First-principles data

With r²SCAN, from the Fermi surface, we obtain for Ge2Sb2Te3 [R-3m] an average plasma frequency (r2SCAN) of 5.53 eV.